{"compound": "orthorhombic CrO (chromium monoxide)", "space_group": "Cccm", "method": "r²SCAN+U shifted to the HSE06 gap", "refractive index n_a at 589 nm": 2.52, "RI at 589 nm (along b)": 2.64, "refractive index along the c axis at 589 nm": 2.35}
{"compound": "orthorhombic B1 Cu1 Se2", "space_group": "Pna2_1", "method": "r²SCAN shifted to the HSE06 gap", "refractive index n_a at 589 nm": 3.01, "RI at 589 nm (along b)": 2.93, "refractive index along the c axis at 589 nm": 3.04}
{"compound": "monoclinic Br8 K1 Tl2 U1", "space_group": "P2/m", "method": "r²SCAN+rVV10 shifted to the HSE06 gap", "refractive index at 589 nm for light polarized at 16° to a": 2.16, "RI at 589 nm (along b)": 2.23, "RI at 589 nm (19° from the c axis)": 2.28}
{"compound": "rhombohedral PtO2 (platinum(IV) oxide)", "space_group": "R-3m", "method": "r²SCAN+rVV10 shifted to the HSE06 gap", "refractive index for 589 nm light polarised normal to the c axis": 2.94, "refractive index along the c axis at 589 nm": 2.24}
{"compound": "orthorhombic Bi6 Cl3 F1 O7", "space_group": "Pnma", "method": "r²SCAN shifted to the HSE06 gap + SOC", "refractive index n_a at 589 nm": 2.37, "RI at 589 nm (along b)": 2.51, "refractive index along the c axis at 589 nm": 2.36}
{"compound": "rhombohedral Ca1 Hf1 O6 Y2", "space_group": "R3", "method": "r²SCAN shifted to the HSE06 gap", "refractive index for 589 nm light polarised normal to the c axis": 1.95, "refractive index along the c axis at 589 nm": 1.91}
{"compound": "monoclinic As1 Br2 La3 S5", "space_group": "Cc", "method": "r²SCAN+rVV10 shifted to the HSE06 gap", "refractive index at 589 nm approximately along c*": 2.55, "RI at 589 nm (along b)": 2.56, "refractive index at 589 nm for light polarized at 4° to a": 2.60}
{"compound": "Nd3AlS6", "space_group": "Cmc21", "method": "r²SCAN+rVV10 shifted to the HSE06 gap", "refractive index n_a at 589 nm": 2.54, "RI at 589 nm (along b)": 2.48, "refractive index along the c axis at 589 nm": 2.52}
{"compound": "triclinic C11H11N5O5", "space_group": "P-1", "method": "r²SCAN+rVV10 shifted to the HSE06 gap", "589 nm refractive index along an indicatrix axis inclined at 38° to b": 1.54, "RI at 589 nm (38° from the c axis)": 2.05, "refractive index at 589 nm for light polarized at 25° to a": 2.09}
{"compound": "monoclinic Eu3 Gd1 O16 P4", "space_group": "Cm", "method": "r²SCAN shifted to the HSE06 gap", "RI at 589 nm (along b)": 1.79, "RI at 589 nm (41° from the c axis)": 1.80, "refractive index at 589 nm for light polarized at 49° to a": 1.91}
{"compound": "Sb3O2F5", "space_group": "P2/c", "method": "r²SCAN+rVV10 shifted to the HSE06 gap", "RI at 589 nm (along b)": 1.83, "RI at 589 nm (23° from the c axis)": 1.83, "refractive index at 589 nm for light polarized at 40° to a": 1.90}
{"compound": "monoclinic AlSe (aluminium monoselenide)", "space_group": "C2/m", "method": "r²SCAN+rVV10 shifted to the HSE06 gap", "refractive index at 589 nm for light polarized at 30° to a": 2.61, "RI at 589 nm (along b)": 2.71, "RI at 589 nm (46° from the c axis)": 2.81}
{"compound": "monoclinic La2S3 (lanthanum(III) sulfide)", "space_group": "P2_1/m", "experimental value": "La2S3 (γ, Th3P4-defect structure, I-43d): refractive index = 2.8 (at 550 nm)", "method": "r²SCAN+rVV10 shifted to the HSE06 gap", "n(589 nm) for E ⊥ bc": 2.60, "RI at 589 nm (along b)": 2.61, "refractive index along the c axis at 589 nm": 2.63}
{"compound": "orthorhombic O5 Rh1 Sr2", "space_group": "Pnma", "method": "r²SCAN shifted to the HSE06 gap", "refractive index n_a at 589 nm": 3.56, "RI at 589 nm (along b)": 3.63, "refractive index along the c axis at 589 nm": 3.32}
{"compound": "triclinic C17H16N4O2", "space_group": "P-1", "method": "r²SCAN+rVV10 shifted to the HSE06 gap", "refractive index at 589 nm for light polarized at 44° to a": 1.65, "RI at 589 nm (43° from the c axis)": 1.81, "589 nm refractive index along an indicatrix axis inclined at 36° to b": 1.92}
{"compound": "monoclinic I3 Sb1 Zn3", "space_group": "Pm", "method": "r²SCAN+rVV10 shifted to the HSE06 gap", "principal refractive index at 589 nm (axis close to the bc-plane normal)": 2.60, "RI at 589 nm (3° from the c axis)": 2.63, "RI at 589 nm (along b)": 2.66}
{"compound": "Ag2MnCl6", "space_group": "R-3", "method": "r²SCAN+U+rVV10 shifted to the HSE06 gap", "refractive index for 589 nm light polarised normal to the c axis": 3.07, "refractive index along the c axis at 589 nm": 3.15}
{"compound": "rhombohedral BiCrO3 (bismuth chromite)", "space_group": "R3m", "method": "r²SCAN+U shifted to the HSE06 gap", "refractive index for 589 nm light polarised normal to the c axis": 2.48, "refractive index along the c axis at 589 nm": 2.44}
{"compound": "Rb2HgSnSe4", "space_group": "I-42m", "method": "r²SCAN+rVV10 shifted to the HSE06 gap", "refractive index for 589 nm light polarised normal to the c axis": 2.56, "refractive index along the c axis at 589 nm": 2.87}
{"compound": "YCuSe2", "space_group": "P1", "method": "r²SCAN shifted to the HSE06 gap", "refractive index at 589 nm for light polarized at 48° to a": 3.04, "refractive index at 589 nm for light polarized at 42° to a": 3.14, "RI at 589 nm (29° from the c axis)": 3.19}
{"compound": "NiU3O10", "space_group": "P-1", "method": "r²SCAN+U shifted to the HSE06 gap", "refractive index at 589 nm for light polarized at 49° to a": 2.16, "589 nm refractive index along an indicatrix axis inclined at 40° to b": 2.22, "RI at 589 nm (27° from the c axis)": 2.32}
{"compound": "C6H16I2N2Pt", "space_group": "C2/c", "method": "r²SCAN+rVV10 shifted to the HSE06 gap", "RI at 589 nm (29° from the c axis)": 1.79, "refractive index at 589 nm for light polarized at 46° to a": 1.95, "RI at 589 nm (along b)": 2.01}
{"compound": "monoclinic Ag2 P7", "space_group": "C2/m", "method": "r²SCAN shifted to the HSE06 gap", "refractive index at 589 nm for light polarized at 3° to a": 4.02, "refractive index at 589 nm approximately along c*": 4.08, "RI at 589 nm (along b)": 4.09}
{"compound": "warwickite-type MgScO(BO3)", "method": "r²SCAN shifted to the HSE06 gap", "refractive index n_a at 589 nm": 1.79, "RI at 589 nm (along b)": 1.78, "refractive index along the c axis at 589 nm": 1.80}
{"compound": "tetragonal Ca1 O1 Sr1 Te1", "space_group": "P4/nmm", "method": "r²SCAN shifted to the HSE06 gap", "refractive index for 589 nm light polarised normal to the c axis": 2.39, "refractive index along the c axis at 589 nm": 2.26}
{"compound": "defect chalcopyrite CdGa2Se4", "space_group": "I-4", "method": "r²SCAN+rVV10 shifted to the HSE06 gap", "refractive index for 589 nm light polarised normal to the c axis": 2.78, "refractive index along the c axis at 589 nm": 2.77}
{"compound": "Rb4CdBr6", "space_group": "R-3c", "method": "r²SCAN+rVV10 shifted to the HSE06 gap", "refractive index for 589 nm light polarised normal to the c axis": 1.75, "refractive index along the c axis at 589 nm": 1.76}
{"compound": "Ba3Sb2S7", "space_group": "C2/c", "method": "r²SCAN+rVV10 shifted to the HSE06 gap", "RI at 589 nm (along b)": 2.48, "principal refractive index at 589 nm (axis close to the bc-plane normal)": 2.54, "RI at 589 nm (4° from the c axis)": 2.56}
{"compound": "trigonal Ag1 Br6 Ce1 Tl1", "space_group": "P-31c", "method": "r²SCAN+rVV10 shifted to the HSE06 gap", "refractive index for 589 nm light polarised normal to the c axis": 1.92, "refractive index along the c axis at 589 nm": 1.97}
{"compound": "monoclinic Ba(SCN)2 (barium thiocyanate)", "space_group": "C2/c", "method": "r²SCAN shifted to the HSE06 gap", "RI at 589 nm (32° from the c axis)": 1.65, "refractive index at 589 nm for light polarized at 32° to a": 1.98, "RI at 589 nm (along b)": 2.11}
{"compound": "trigonal Ac1 Bi2 O6 Rb3", "space_group": "P-3m1", "method": "r²SCAN shifted to the HSE06 gap", "refractive index for 589 nm light polarised normal to the c axis": 1.96, "refractive index along the c axis at 589 nm": 1.90}
{"compound": "orthorhombic Cl4 K3 N1 O3 Zn1", "space_group": "Pnma", "method": "r²SCAN shifted to the HSE06 gap", "refractive index n_a at 589 nm": 1.61, "RI at 589 nm (along b)": 1.62, "refractive index along the c axis at 589 nm": 1.55}